DFT results

crystal	symmetry	case	theory	remark	result
gaseous GeF2(OH)⁻	-	singlet, anion of: difluoro(hydroxo)germanium	ωB97X-D3(BJ)	-	zero-point energy 0.456 eV; min. harmonic vib. freq. 142 cm-1; highest ν_harm 3855 cm-1
P6_3mc ZnO with a substitutional Zr_Zn concentration of 8.8×10²⁰ cm⁻³ (2.08% of Zn sites)	-	periodically repeated neutral dopants, lattice constants fixed at the undoped r2SCAN values, no SOC	r2SCAN	the same calculation in HSE06 missed its lab check	EF − E_VBM 2.653 eV; doping-induced increase in optical bandgap 1.598 eV; m*_opt (electrons) 0.531 m0; unscreened plasma frequency 2.14 eV
oxygen vacancy near the a-HfO2/a-In3GaZn2O8 interface	-	0.5 Å into the amorphous In3GaZn2O8 from interface 2, total charge +1, reaction: H in the O vacancy → the vacancy + H on a nearby anion	HISS	one path at one site in one model; the products have a lower arrangement; not checked against measurements	reverse barrier 0.53 eV; EFS − EIS 1.16 eV
sapphire (Al2O3)	-	N(O)-C(Al) pair, lowest formation energy configuration for each q	r2SCAN	not checked against measurements	relaxation volume in charge state 0 0.9 Å^3; rate of change of formation energy with (001) in-plane biaxial tensile strain at charge 0 111 meV/%; strain derivative of the defect formation energy for uniaxial stress along [100] (tensile strain positive), charge state 0, minimum over defect orientations 24 meV/%; dE_f/dε for uniaxial stress ∥ [100] (ε > 0 in tension, q = 0, max. over orientations) 50 meV/%
bare Mo(110)	-	C atom (in C5H13O2Si; bonded to 3 H and C) of reacted Si(nPr)(OMe)3 (split into C5H13O2Si (on Mo) and CH3O (on Mo)), coverage 0.65 per nm²	RPBE ΔSCF on r2SCAN+rVV10 geometries	its lab check passed, but had no case like this; other products may be lower	EB(C 1s) (EF = 0, calibrated to one experimental line) 284.91 eV
anatase cell of 12 TiO2 units in which bismuth replaces 2 of the titanium atoms and 1 oxygen atom is missing	-	space group P1, fully optimized lattice, most stable atomic arrangement found, axes referred to ideal anatase with a ≤ b	LDA	not checked against measurements; the anatase cell is partly reconstructed	length of lattice vector a 3.498 Å; unit-cell dimension b 3.621 Å; c-axis lattice constant 11.198 Å; V/Z 35.31 Å^3; maximum deviation from 90° of the angles between lattice vectors 5.3 degrees
C15 ZrMo2	-	r2SCAN-optimized geometry	PBEsol + Boltzmann transport with a constant mean free path	not checked against measurements	three-axis-averaged transverse orbital Δρ/ρ(0) at Bℓ = 100 T nm (ℓ the mean free path) 0.52 %; three-axis-averaged transverse orbital Δρ/ρ(0) at Bℓ = 1000 T nm (ℓ the mean free path) 23 %; ordinary (orbital) longitudinal magnetoresistance averaged over three axes at a field–mean-free-path product of 100 T nm 0.14 %; ordinary (orbital) longitudinal magnetoresistance averaged over three axes at a field–mean-free-path product of 1000 T nm 5.0 %
bare TiN(100)	-	reaction SiH4 → SiH3* + H* (dissociative adsorption), 1.16 nm² cell	rev-vdW-DF2//r2SCAN+rVV10	r2SCAN+rVV10 missed its lab check on barriers; its electronic state is in doubt	forward reaction barrier from the adsorbed state 0.74 eV; transition-state energy relative to the separated reactants 0.38 eV; reverse barrier 0.39 eV; overall energy barrier (largest rise from any state to a later one) 0.74 eV
N penetration into Ru(0001)	-	1.7 N nm⁻², initial state: lowest-energy site ≤ 2.15 Å deep, final state: lowest-energy site 2.15–4.3 Å deep	r2SCAN+rVV10 on rescaled rev-vdW-DF2 geometries	-	ZPE-uncorrected overall barrier 2.60 eV
HCl adsorbed on Si-terminated tetragonal MoSi2(112) precovered with 3.2 CH per nm²	-	surface cell area 1.24 nm²	optB88-vdW//rev-vdW-DF2	the same calculation in rev-vdW-DF2 missed its lab check on clean surfaces	adsorption energy ΔE_ads (exothermic negative) -0.33 eV; adsorption energy difference from the bare surface (positive if weaker) -0.03 eV
sixfold-coordinated site on ScF3(100)	-	reaction Sc(CH3)2* + F* + CH4(g) → Sc(CH3)3* + HF(g) at a top Sc atom (originally bonded to 6 F), 1.62 nm² surface cell	rev-vdW-DF2//r2SCAN+rVV10	not checked against measurements	ΔE_rxn for the ligand-uptake step 3.01 eV
dissociation of adsorbed SiIN(CH3)2 into SiN(CH3)2* and I* on Si-terminated TaSi2(10-12)	-	-	harmonic transition-state theory on RPBE//rev-vdW-DF2	-	log10 of the rate constant of the forward reaction in s⁻¹ at 200 °C 10.5; log10 of the rate constant of the forward reaction in s⁻¹ at 300 °C 10.9; log10 of the rate constant of the forward reaction in s⁻¹ at 400 °C 11.3
Cl on O's site in amorphous In-Ga-Zn oxide (In:Ga:Zn = 2:3:1)	-	at an O site originally bonded to Ga at 1.85 Å, Ga at 2.02 Å, In at 2.09 Å, Fermi level at the conduction band minimum, against ½Cl2 and ½O2	HSE06	a learned potential made the glass; not checked against measurements; one site in one model	formation energy in charge state +1 1.39 eV; formation energy in charge state -1 3.80 eV
model ruthenium native oxide, disordered RuO2 on Ru(0001), OH density 3.8 per nm²	-	reaction O-H* + Hf(NMe2)4 → O-Hf(NMe2)3* + HNMe2 (Hf(NMe2)4 = tetrakis(dimethylamido)hafnium), 1.57 nm² supercell	optB88-vdW//r2SCAN+rVV10	r2SCAN+rVV10 missed its lab check on barriers; its electronic state is in doubt; one patch of a glass that a learned potential made	transition-state energy relative to the separated reactants -3.22 eV
gas-phase formation of Nb(CH3O)I4 and HI from NbI5 and CH3OH by protonolysis	-	-	ωB97X-D3(BJ)	-	Nb–I interatomic distance for the bond that reacts in the first reactant 2.60 Å; Nb-I Mayer BO (reacting bond, reactant 1) 1.27; q_Hirshfeld(Nb) in the first reactant 0.46 e; H–O interatomic distance for the bond undergoing reaction in the second reactant 0.96 Å; Mayer bond order of the reacting H-O bond in the second reactant 0.98
H at an interstitial site in amorphous In-Ga-Zn oxide (In:Ga:Zn = 1:2:1 at. ratio)	-	-	r2SCAN	a learned potential made the glass; not checked against measurements; in r2SCAN it would probably ionise first at some sites	σ(Ea,min) over sites for a single metal-to-metal H hop, q = -1 0.42 eV
CBr2 → CBr + Br (gas phase)	-	-	PBE0-D3(BJ)//ωB97X-D3(BJ)	not checked against measurements	BDE(0 K) 2.75 eV
aqueous conversion of [Cu(C3H6NO3)(H2O)2] (T-shaped, singlet, ligand bound by 1 amine N, protonated at alcohol O) to [Cu(C3H6NO3)(H2O)] (T-shaped, singlet, ligand bound by 1 amine N and 1 carboxyl O, protonated at alcohol O)	-	balanced by liquid water; ligand, in any protonation state: L-serinate	ωB97M-V/SMD//B3LYP-D4 with 12 explicit outer waters and a learned potential's vibrations	not checked against measurements; unsure by about 10 kJ/mol	standard Gibbs energy change at 25 °C 10.0 kJ mol⁻¹
an extra La atom in amorphous La2O3	-	charge +3, mean over cells	DD-PBE0 on r2SCAN geometries	not checked against measurements; a learned potential made the glass; a saddle is unconfirmed; may be too low, as a lower state was found; a lower path may be missing	Em (10 Å, from lowest-energy site) 5.85 eV
bare W(110)	-	reaction SiMe2(C2H4CF3)(NMe2) → C7H15F3NSi* + H* (by C-H scission; SiMe2(C2H4CF3)(NMe2) = (dimethylamino)dimethyl(3,3,3-trifluoropropyl)silane), 1.13 nm² cell, gas at 10 Pa	transition-state theory on r2SCAN+rVV10	this method missed its lab check on sticking probabilities; assumes that the H is carried off	log10 of the net turnover frequency in s⁻¹ at 150 °C, neglecting competing reactions 4.3; log10 of the net turnover frequency in s⁻¹ at 250 °C, neglecting competing reactions 4.2; log10 of the net turnover frequency in s⁻¹ at 350 °C, neglecting competing reactions 4.2; log10 of the net turnover frequency in s⁻¹ at 450 °C, neglecting competing reactions 4.1
4H-SiC(0001) with a monolayer of OH (one on each top Si site)	-	surface O atom (bonded to Si; accepting 2 H bonds from O; level with the adsorbate-free surface's top heavy atom) beside reacted 1,3-dimethylimidazol-2-ylidene (turned into C5H9N2 (with H from the slab, with no bond to the surface)), surface coverage 1.02 nm⁻²	r2SCAN ΔSCF on r2SCAN+rVV10 geometries	an idealized termination; other products may be lower	O 1s core-electron binding energy (CEBE) from the adsorbate-free substrate's vacuum level on a scale anchored to one measured line 534.01 eV
orthorhombic Pbca (antipolar) ZrO2 doped with Sn at a 3.12% cation-site fraction and made O-deficient by uncompensated vacancies on 3.12% of O sites	-	fully relaxed Zr31SnO62 supercell, one special quasi-random structure	r2SCAN+rVV10	not checked against measurements	energy relative to the polar orthorhombic Pca2_1 phase -4.2 meV per formula unit
α-quartz SiO2	P3_221, #154	v(O)-P(Si) pair, charge -1, atom: Si with 4 O at 1.63 to 1.88 Å and 1 P at 2.33 Å, 1.2 Å from the defect	r2SCAN ΔSCF	such values missed their lab check; the frozen core may make Si's shifts 10 to 20% too large	Si 2p XPS chemical shift relative to the defect-free host -1.82 eV; initial-state contribution to the Si 2p core-level shift relative to the perfect crystal -1.06 eV; final-state term of the Si 2p CLS (referenced to the defect-free bulk) -0.76 eV
H⁻ + P(SiH3)⁺ (rearranged) ion-pair channel of gas-phase PH(SiH3) under electron impact	-	-	PBE0-D3(BJ)//ωB97X-D3(BJ)	not checked against measurements	thermochemical onset at 0 K 10.63 eV